Computed values

Compound & Case & Theory & Remark & Result \\
\hline
CpMo(CO)2(allyl)(g) + Al(CH$_{3}$)$_{2}$Cl(g) → CpMoCl(CO)2(g) + Al(CH$_{2}$CHCH$_{2}$)(CH$_{3}$)$_{2}$(g) & - & PBE0-D3(BJ)//ωB97X-D3(BJ) & not checked against measurements; one step's saddle wasn't found in DFT & transition-state enthalpy at 298 K (relative to the separated reactants, singlet path, step 1 of 2) 97.5 kJ/mol \\
the gas-phase ligand exchange Sc(Me-amd)Cp2 + Si2H6 → ScHCp2 + CH3NC(CH3)N(CH3)SiH2SiH3 & Me-amd: N,N'-dimethylacetamidinate & ωB97M-V//ωB97X-D3(BJ) & not checked against measurements & transition-state enthalpy at 298 K (relative to the separated reactants, singlet path, step 2 of 2) 58.5 kJ/mol \\
the gas-phase silylation Rh(hfac)(CO)2 + SiHCl3 → Rh(SiCl3)(CO)2 + Hhfac & Hhfac: hexafluoroacetylacetone (enol), hfac: hexafluoroacetylacetonate & PW6B95-D3(BJ)//ωB97X-D3(BJ) & not checked against measurements & transition-state enthalpy at 298 K (relative to the separated reactants, singlet path, step 1 of 2) 61.7 kJ/mol \\
gas-phase reaction of Ru(CH$_{2}$CHCH$_{2}$)$_{2}$ with Si$_{2}$H$_{6}$ giving the oxidative-addition product Ru(CH$_{2}$CHCH$_{2}$)$_{2}$(SiH$_{3}$)$_{2}$ & - & PW6B95-D3(BJ)//ωB97X-D3(BJ) & the same calculation in ωB97M-V missed its lab check on activation energies & transition-state enthalpy at 298 K (relative to the separated reactants, singlet path, step 2 of 2) -125.9 kJ/mol \\
gas-phase ligand exchange Ir(acac)(cod) + SiH(CH3)3 → IrH(cod) + Si(CH3)3(OC(CH3)(CHC(CH3)(O))) & acac: acetylacetonate, cod: 1,5-cyclooctadiene & PBE0-D3(BJ)//ωB97X-D3(BJ) & not checked against measurements; one step's saddle wasn't found in DFT & transition-state enthalpy at 298 K (relative to the separated reactants, singlet path, step 2 of 2) 96.8 kJ/mol \\
gas-phase proton-transfer reaction Pt(CH$_{2}$CHCH$_{2}$)$_{2}$ + HI → Pt(CH$_{2}$CHCH$_{2}$)I + CH$_{3}$CHCH$_{2}$ & - & PBE0-D3(BJ)//ωB97X-D3(BJ) & the same calculation in ωB97M-V missed its lab check on activation energies & transition-state enthalpy at 298 K (relative to the separated reactants, singlet path, step 2 of 2) -5.1 kJ/mol \\
the gas-phase silylation IrCl(CO)3 + SiH2Cl2 → Ir(SiHCl2)(CO)3 + HCl & - & PBE0-D3(BJ)//ωB97X-D3(BJ) & not checked against measurements & transition-state enthalpy at 298 K (relative to the separated reactants, singlet path, step 1 of 2) 8.3 kJ/mol \\
vapor-phase ligand metathesis of SiH(CH$_{3}$)$_{3}$ with SiCl(CH$_{3}$)$_{3}$ giving SiHCl(CH$_{3}$)$_{2}$ and Si(CH$_{3}$)$_{4}$ & - & PW6B95-D3(BJ)//ωB97X-D3(BJ) & not checked against measurements & transition-state enthalpy at 298 K (relative to the separated reactants, singlet path, step 1 of 2) 220.3 kJ/mol \\
vapor-phase ligand metathesis of Ti(CH$_{3}$)Cl$_{3}$ with AlH(CH$_{3}$)$_{2}$ giving TiHCl$_{3}$ and Al(CH$_{3}$)$_{3}$ & - & PW6B95-D3(BJ)//ωB97X-D3(BJ) & not checked against measurements & transition-state enthalpy at 298 K (relative to the separated reactants, singlet path, step 1 of 2) -16.2 kJ/mol \\
vapor-phase ligand metathesis of MoO$_{2}$I$_{2}$ with TiCl$_{4}$ giving MoO$_{2}$ClI and TiCl$_{3}$I & - & r2SCAN-D4//ωB97X-D3(BJ) & not checked against measurements & transition-state enthalpy at 298 K (relative to the separated reactants, singlet path, step 2 of 2) 33.8 kJ/mol \\
bimolecular gas-phase exchange WBr5 + TiCl4 → WBr4Cl + TiBrCl3 & - & r2SCAN-D4//ωB97X-D3(BJ) & not checked against measurements; strong spin-orbit coupling is left out & transition-state enthalpy at 298 K (relative to the separated reactants, doublet path, step 2 of 2) -8.7 kJ/mol \\
vapor-phase ligand metathesis of RhF$_{6}$ with SiCl$_{4}$ giving RhClF$_{5}$ and SiCl$_{3}$F & - & PBE0-D3(BJ)//ωB97X-D3(BJ) & not checked against measurements & transition-state enthalpy at 298 K (relative to the separated reactants, quartet path, step 2 of 2) -33.3 kJ/mol \\